Simulation summary

With ωB97M-V//r2SCAN+rVV10, we obtain for CF3COOH adsorbed on amorphous HfO2 with 6.7 OH/nm² (1.19 nm² of surface per supercell) (remark: not checked against measurements; one patch of a glass that a learned potential made) an adsorption energy of the intact molecule, negative when bound of -1.16 eV.
Calculations on the gas-phase dissociative electron attachment e⁻ + SbH2(vinyl) → SbH(vinyl) + H⁻ with PBE0-D3(BJ)//ωB97X-D3(BJ) (remark: not checked against measurements) yield a thermochemical onset at 0 K of 2.04 eV.
Calculations on an O atom (bonded to 1 In and 3 Zn; 3.02 Å from the defect) at an O vacancy holding one H (charge +1; as H on metal; the missing O was bonded to 2 In and 2 Zn; nearest metals Zn at 1.9 Å, In at 2.1 Å, In at 2.5 Å, Zn at 3.0 Å and Ga at 3.4 Å) in amorphous In-Ga-Zn oxide (In:Ga:Zn = 1:1:2) with DFT (r2SCAN) (remark: such values missed their lab check; a learned potential made the glass; the sign means little, as η is near 1) yield a C_Q(¹⁷O) of 1.17 MHz and a quadrupole asymmetry parameter η of 0.92.
With ωB97M-V//ωB97X-D3(BJ), we obtain for gaseous CoF(NH2) (name: amidofluorocobalt) an anion relaxation energy (E_relaxed − E_neutral geometry) of -0.08 eV.
Calculations on the gas-phase reaction Zr(MeCp)2Me(OMe) + NH3 → Zr(MeCp)2Me(NH2) + MeOH with r2SCAN-D4//PBE0-D3(BJ) (remark: not checked against measurements) yield a molar enthalpy of reaction, Δ_rH_m, at 298 K of 68.9 kJ/mol.
Calculations on one excess Ga atom in methyl-terminated silicate glass (SiCOH) having 2 methyl groups per 3 Si atoms (Fermi level in the centre of the gap) with DFT (r2SCAN) (remark: not checked against measurements; the glass is a bond-switching model) yield an equilibrium charge state of 1 e.
Calculations on a Ga atom (bonded to 4 O; 1.73 Å from the defect) at an O vacancy (charge +2; the missing O was bonded to 3 Ga; nearest metals Ga at 1.7 Å, Ga at 1.9 Å, Zn at 3.1 Å, Zn at 3.3 Å and Ga at 3.4 Å) in a-In–Ga–Zn–O with cation ratio In:Ga:Zn = 1:3:2 with DFT (r2SCAN) (remark: such values missed their lab check; a learned potential made the glass; includes a lasting rearrangement of the glass) yield a quadrupole interaction constant C_Q of the ⁷¹Ga nucleus of 19.5 MHz and a quadrupole asymmetry parameter η of 0.69.
With PBE0-D3(BJ)//ωB97X-D3(BJ), we obtain for the gas-phase dissociative ionization e⁻ + Hf(OMe)4 → Hf(OMe)3⁺ + OCH3 + 2 e⁻ (remark: not checked against measurements) a thermochemical onset at 0 K of 10.84 eV.
Calculations on a 6-atom Cu cluster on Si(100)-(2×1), with one NH2 and one H on each dimer, and every NH2 on the same side of the row (lowest form found, unreacted with the surface) with DFT (PBEsol) (remark: the same calculation in r2SCAN+rVV10 missed its lab check; an atom lies within the surface; includes the cost of raising sunken adatoms to the surface; a larger cell may hold a lower, longer shape; rests on an intact structure that is metastable against reacting with the surface) yield an island binding energy per atom with respect to well-separated adatoms (> 0 if bound) of 0.53 eV.
Calculations on the reaction Al* + 3 F* + 2 NH3(g) → Al vacancy + AlF3(NH3)2(g) at a top Al atom (originally bonded to 2 O and 2 F) on amorphous Al2O3 with 7.2 F/nm² (periodic surface cell, 1.11 nm² in area) with rev-vdW-DF2//r2SCAN+rVV10 (remark: not checked against measurements; one patch of a glass that a learned potential made; the surface is metastable, as it has a lower form) yield an energy of the overall reaction per atom removed of 0.21 eV.
With r2SCAN+rVV10, we obtain for Pca2₁ HfO2 with 6.25% Al on cation sites, compensated by vacancies on 1.56% of O sites (film orientation (111), biaxial strain +2%, one Hf30Al2O63 SQS, switching path: uniform, via Pbcm, oxygen through the cation planes) (remark: this method missed its lab check; real films switch at far lower fields) a forward-switching intrinsic Ec, from the steepest gradient of the energy–polarization path of 16.0 MV/cm and an intrinsic Ec from the steepest slope of the path (backward) of 17.1 MV/cm.
With B2GP-PLYP-D3(BJ)//ωB97X-D3(BJ), we obtain for the gas-phase ion-pair dissociation e⁻ + POF2 → PF2⁺ + O⁻ + e⁻ (remark: not checked against measurements) a thermochemical onset at 0 K of 12.56 eV.
With rev-vdW-DF2, we obtain for the reaction Ru(EtCp)(dmpd)* → Ru(cyclo[C(CHCH3)CHCHCHCH])(dmpd)* + H* on Ru(0001) precovered with 7.5 NH per nm² (1.59 nm² cell, dmpd: 2,4-dimethylpentadienyl) (remark: this method missed its lab check on clean surfaces' barriers) an activation energy (Ea) relative to the adsorbed reactant state of 0.85 eV.
Calculations on Mg substituting for Ni at the Σ5 (310)[001] symmetric tilt grain boundary in CsCl-type NiAl (one solute atom per 0.78 nm²) with RPBE (remark: not checked against measurements) yield a solute binding energy at the most stable site relative to a substitutional site in bulk NiAl, negative if bound of -1.07 eV.
With ωB97X-D3(BJ), we obtain for the transition state of the gas-phase ligand exchange Ni(CH2CHCH2)Cp + SiH2Cl2 → NiCpCl + SiH2ClCH2CHCH2 (triplet pathway) an interatomic distance R(Si-C) of the incipient bond of 2.47 Å and a Mayer bond order of the developing silicon–carbon bond of 0.41.
Calculations on absorbed moisture (a single H2O, molecular or as two -OH groups) in amorphous indium-gallium-zinc oxide with a metal atom ratio of 2:1:1 (Fermi level at the conduction band minimum, against water vapour) with DD-PBE0 (remark: a learned potential made the glass; not checked against measurements, and a related check on crystals missed; without dispersion) yield a standard deviation over sites beside voids of the formation energy (charge 0, as two hydroxyls) of 0.29 eV and a standard deviation over sites beside voids of the formation energy (charge 0, as a whole molecule) of 0.44 eV.
Calculations on the reaction cyclo[C(CH2CH3)(SiH)CHCHCHCH]* → cyclo[C(CH2CH3)(Si)CHCHCHCH]* + H* on Ni/Si-terminated NiSi(010) (axes b < a < c) with rev-vdW-DF2 yield a breaking Si-H bond distance at the TS of 2.01 Å, a magnitude of the TS imaginary frequency with the slab atoms held fixed of 85 cm⁻¹, a Bader charge on the adsorbate in the transition state (net) of -1.25 e and a change in forward activation energy on including zero-point energy of -0.09 eV.
Calculations on the reaction SiHCl2* → SiCl2* + H* (decomposition of an adsorbed fragment; the group's H moves to a surface Ge atom that is two bonds from its site, and its Si atom bonds to a surface Ge atom that is three or more bonds from its site) at the two atoms of one dimer (Ge-SiHCl2 and Ge-H) on (001)-(2×1) surface of Si with a Ge surface layer one atom thick, clean away from the reaction site (slab model with a 2.36 nm² lateral cell) with transition-state theory on HSE06-D3(BJ)//r2SCAN+rVV10 (remark: r2SCAN+rVV10 missed its lab check on barriers; a bare dimer is flat rather than buckled in some state; a lower path may exist; a spin crossing wasn't calculated; its electronic state is in doubt) yield a lg(k/s⁻¹) at 400 °C of 0.2, a lg(k/s⁻¹) at 600 °C of 3.1, a lg(k/s⁻¹) at 800 °C of 4.8 and a lg(k/s⁻¹) at 1000 °C of 6.1.
Calculations on the reaction BH2N(C(CH3)(NCH3))(CH3)* → BHN(C(CH3)(NCH3))(CH3)* + H* on Rh(111) with RPBE//rev-vdW-DF2 (remark: not checked against measurements) yield a reaction energy E_rxn, non-interacting separate adsorbates of 0.08 eV.
With DFT (r2SCAN), we obtain for wurtzite Al0.67Sc0.33N containing 8.33 at.% gallium relative to total cations ((0001) film, +1% biaxial strain, one Al28Sc16Ga4N48 SQS) (remark: not checked against measurements) a piezoelectrically stiffened longitudinal sound velocity along the c axis of 8.38 km/s.
Calculations on gaseous W(vtms)(CO)5 (vtms: vinyltrimethylsilane) with PBE0-D3(BJ) yield a dipole moment of 3.33 D, an energy of the highest occupied molecular orbital of -6.52 eV, a computed HOMO-LUMO separation of 4.84 eV, a ZPE of 519.2 kJ/mol, a standard molar entropy S°_m(298 K) of 648 J/(mol K) and a wavenumber of the strongest IR-active mode in the harmonic approximation of 2072 cm⁻¹.
Calculations on polar orthorhombic (Pca21) ZrO2 with Ge on 6.25% of the cation sites ((111) film at +2% biaxial strain, one quasi-random Zr30Ge2O64 cell) with DFT (r2SCAN) (remark: not checked against measurements; the polar phase is strongly distorted) yield an a lattice parameter of 5.366 Å, a b-axis length of 5.087 Å and a unit-cell dimension along the c axis of 5.100 Å.
Calculations on substitutional Na on the In site in In3AlAs4 (space group P-43m) (ordered alloy) with DD-RSH-CAM (remark: a charge may not be stable; a further charge may be stable) yield a highest stable defect charge state of 2 e.
Calculations on O-vacancy defect in an a-In-Ga-O film composition of In:Ga = 1:2 (atomic) (structure 5, 180 atoms per cell) with DFT (r2SCAN) (remark: a learned potential made the glass; not checked against measurements) yield a mean energy over all O sites relative to the most stable form found, charge +2, each only locally relaxed of 1.56 eV and a site-to-site standard deviation of the energy across all O sites, charge state +2, local relaxation only of 0.78 eV.